{"formula": "TaNi4Ga", "sg": "C2/m", "case": "(010) surface, 7.8 Å film", "xc": "HSEsol", "remark": "doubtful: it includes the strain energy of another functional's geometry", "γ_surf [J/m²]": 2.6}
{"formula": "CoWP₂ (112̄0) surface", "sg": "P6₃/mmc", "case": "6.5 Å thin film", "xc": "optB86b-vdW", "remark": "doubtful", "average DOS within approximately ±0.2 eV of the Fermi level [states/eV per atom]": 0.728}
{"formula": "indium bismuthide", "sg": "P4/nmm", "case": "Te_Bi center, 1 in every 16 substituted", "xc": "HSEsol", "average DOS within approximately ±0.4 eV of the Fermi level [states/eV per atom]": 0.235}
{"formula": "PdGaO₂ (112̄0) surface", "sg": "R3̄m", "case": "8.8 Å thin film", "xc": "SevenNet-0 (machine-learned potential)", "γ_surf [J/m²]": 0.8}
{"formula": "Tl₂PdFBr₃", "sg": "Amm2", "case": "S_Br center (site 1 of 2), 1 in every 12 substituted", "xc": "rVV10", "energy of substitution [eV]": 1.5}
{"formula": "VNiGa (112̄0) surface", "sg": "P6₃/mmc", "case": "6.2 Å thin film", "xc": "HSEsol+SOC", "workfunction [eV]": 5.2}
{"formula": "Rb₂BaCd₂S₄", "sg": "C2/m", "xc": "hybrid DFT (HSE06)", "ΔH_f [eV/atom]": -1.3}
{"formula": "CsCl-type iron monoaluminide", "case": "Ti_Al center, 1 in every 16 substituted", "xc": "DFT (PBEsol)", "lattice parameter a [Å]": 2.850, "mean distance between the dopant and its 8 nearest neighbours [Å]": 2.492, "relative change in volume per atom [%]": 0.520}
{"formula": "LaCuGa", "sg": "P31m", "case": "Pd_Cu center (next to 3 Ga and 6 La), 1 in every 18 substituted", "xc": "DFT (r2SCAN)", "energy of substitution [eV]": -1.4}
{"formula": "Ta3W", "sg": "R-3m", "xc": "SCAN+rVV10", "average DOS within approximately ±0.4 eV of the Fermi level [states/eV per atom]": 1.042}
{"formula": "Sc₂Co₂Si", "sg": "C2/c", "xc": "DFT (r2SCAN)", "minimum interatomic distance [Å]": 2.302}
{"formula": "TiWAl₆", "sg": "C2/m", "xc": "rev-vdW-DF2", "average DOS within approximately ±0.4 eV of the Fermi level [states/eV per atom]": 0.287}
{"formula": "samarium oxyfluoride (0001) surface", "sg": "R3̄m", "case": "12.8 Å thin film", "xc": "DFT (r2SCAN)", "remark": "doubtful: the cells may be in different spin or electronic states, so their differences needn't come from the stated change", "γ_surf [J/m²]": 0.8}
{"formula": "CaAg₂Zn₂ (100) surface", "sg": "I4/mmm", "case": "6.2 Å thin film", "xc": "DFT (PBEsol)", "γ_surf [J/m²]": 0.9}
{"formula": "Ba₂Au₅As₃", "sg": "C222", "case": "Pb_Au center (site 4 of 4), 1 in every 15 substituted", "xc": "optB88-vdW", "remark": "doubtful: it includes the strain energy of another functional's geometry", "energy of substitution [eV]": 0.6}
{"formula": "LiRaAgAs₂", "sg": "I4̄m2", "xc": "r2SCAN+SOC", "average DOS within approximately ±0.2 eV of the Fermi level [states/eV per atom]": 0.111}
{"formula": "Rh2PtIn", "sg": "I4/mmm", "xc": "hybrid DFT (HSE06)", "average DOS within approximately ±0.2 eV of the Fermi level [states/eV per atom]": 0.959, "average v_F [10⁵ m/s]": 2.893}
{"formula": "LaNi₄Si₂ (101) surface", "sg": "I4/mcm", "case": "5.1 Å thin film", "xc": "DFT (PBEsol)", "workfunction [eV]": 3.6}
{"formula": "TiNi₉Sb₂", "sg": "P4/mmm", "xc": "HISS", "average DOS within approximately ±0.4 eV of the Fermi level [states/eV per atom]": 0.384}
{"formula": "Hf₄ZrS₈Te₂", "sg": "C2/m", "case": "2D slab, 2-layer stack", "xc": "rVV10", "workfunction [eV]": 5.2}
{"formula": "IrAl₃", "sg": "P6₃/mmc", "case": "Li_Ir center, x_Li = 12.5%", "xc": "DFT (r2SCAN)", "lattice parameter a [Å]": 4.261, "unit cell dimension c [Å]": 7.785, "mean distance between the dopant and its 11 nearest neighbours [Å]": 2.645, "relative change in volume per atom [%]": 0.091}
{"formula": "ordered CdS₀.₂₅Se₀.₇₅", "sg": "Amm2", "case": "neutral S_Se center (site 1 of 2), 32-atom simulation cell, with respect to the elemental phases", "xc": "DFT (r2SCAN)", "E_f [eV]": -0.1}
{"formula": "c-Zr3N4", "sg": "I-43d", "case": "Mn substituting for Zr, 1 in 12", "xc": "DFT-LDA", "remark": "doubtful: the moment doesn't fit the electron count, so bands are partly filled on this k-mesh", "total magnetization of the cell [μB]": 3.23, "max. atomic spin moment m_s [μB]": 3.090}
{"formula": "Ti₃CN₂", "sg": "P2₁/m", "case": "Si_C center, 1 in every 4 substituted", "xc": "DFT (r2SCAN)", "lattice parameter a [Å]": 4.339, "lattice parameter b [Å]": 4.329, "unit cell dimension c [Å]": 6.846, "mean distance between the dopant and its 6 nearest neighbours [Å]": 2.306, "relative change in volume per atom [%]": 5.015}